formula	case	method	remark	result
baddeleyite-type HfO2	S substituting for O complexed with W substituting for Hf (S(O)–W(Hf)), charge -1, spin 3/2, on the O site with 3 Hf at a mean 2.08 Å, about C1 symmetry, nucleus: O with 2 Hf at 1.99 to 2.11 Å and 1 W at 2.02 Å, 2.02 Å from the atom with the most spin	PBEsol on HSE06 geometries	-	isotropic ¹⁷O HFCC 0.87 MHz; ¹⁷O dipolar hyperfine coupling T (A∥ = a_iso + 2T) 1.95 MHz; ¹⁷O nuclear quadrupole coupling e²Qq/h -1.37 MHz; Voronoi atomic spin population ρ 0.126 electrons
N on C's site with added H near the interface of nitrided SiO2 on the polar faces of 4H-SiC	1.4 Å into the 4H-SiC from interface 1, the Si face, (0001), of 4H-SiC against nitrided SiO2	HISS	one site in one model; its depth differs with its charge; not checked against measurements	binding energy with respect to atomic H (positive = exothermic binding), q = +1 → +1 0.21 eV; E_b(H) (free-atom reference, E_F = E_V of 4H-SiC, positive if bound) 3.50 eV; binding energy with respect to free atomic hydrogen for a mid-gap Fermi level in 4H-SiC (positive means favourable) 1.67 eV
(0001) face of beta-Si3N4 carrying 6.0 NH2 sites and 6.0 NH sites per nm²	band of the skeletal bend at CH bonded to two C and Ru (mixed with the antisymmetric Ru-C stretch of CH bonded to two C and Ru; the higher in wavenumber of 2 such; one mode per cell) at the reacting site after the step Ru(chd)(CO)3 → Ru(chd)(CO)2* + CO (chd = 1,3-cyclohexadiene), 1.5 nm² cell	r2SCAN+rVV10	such values missed their lab check in r2SCAN+rVV10; the product may have lower forms	harmonic wavenumber 645 1/cm; harmonic frequency ω of the deuterated analog (D for H) 582 1/cm
clean Ni(111)	ordered monolayer of the carboxylic acid C5H10O2 (R-COOH → RCOO* + ½ H2, R = butyl), 4.81 molecules per nm², 1 per cell	r2SCAN+rVV10 on rev-vdW-DF2 geometries	not checked against measurements	reaction energy per molecule relative to the uncoated surface and gas-phase molecules (negative = favorable) -1.46 eV; work function Φ of the uncoated substrate 5.02 eV
clean, OH-free siloxane surface of α-quartz SiO2(0001)	reaction Ta(NMe2)5 → Ta(NMe2)4* + NMe2* (dissociative adsorption), 1.44 nm² cell	r2SCAN+rVV10	-	zero-point vibrational energy (ZPVE) correction to the barrier from the adsorbed state 0.01 eV; ΔZPE‡ relative to the separated reactants 0.00 eV; ZPE(adsorbed pre-reaction complex) − ZPE(separated reactants) -0.01 eV
elementary step CH3OH* → CH3* + OH* over Mo(110) in the presence of 7.1 preadsorbed CO species per nm²	1.12 nm² cell	r2SCAN+rVV10//rev-vdW-DF2	the same calculation in rev-vdW-DF2 missed its lab check on clean surfaces' barriers; a lower path, on which other bonds change too, may exist	transition-state energy relative to the adsorbed reactant 1.19 eV; activation energy of the reverse reaction from the separately adsorbed products 2.72 eV; transition-state destabilisation relative to the clean surface, both energies referenced to the gas (positive = less stable) -0.27 eV
amorphous In-Ga oxide (In:Ga = 2:1)	O atom (neighbours Ga at 1.84 Å (which has 4 O), In at 2.19 Å (5 O), In at 2.44 Å (5 O), In at 2.44 Å (6 O); 2.33 Å from the defect) at an O vacancy (charge 0; the missing O was bonded to 2 In and 2 Ga; nearest metals Ga at 1.6 Å, In at 2.1 Å, Ga at 2.2 Å, In at 2.4 Å and Ga at 3.4 Å)	LAK with a full core hole on r2SCAN geometries	such values missed their lab check; a learned potential made the glass; the structure isn't a minimum in HSE06	ΔE_onset (O K-edge XAS, relative to the same atom without the defect) -0.31 eV; O K-edge XANES centroid shift (same atom, with defect minus without) -0.17 eV
amorphous In-Ga-Zn-O (In:Ga:Zn = 5:1:6)	Zn atom (bonded to 5 O; 2.47 Å from the defect) at interstitial H (charge +1; as a hydroxyl; nearest metals Zn at 2.5 Å, Zn at 2.5 Å, Zn at 2.5 Å, Zn at 2.6 Å and Zn at 2.8 Å)	r²SCAN	not checked against measurements; a learned potential made the glass; includes a lasting rearrangement of the glass; without the cell's charged background, about 0.2 eV higher per unit of positive charge; with the core hole its sign may differ	initial-state Zn 1s core-level shift (CLS) from the mean Zn binding energy in the defect-free film 0.10 eV; initial-state zinc 1s core-electron binding energy minus that of the same atom without the defect 0.13 eV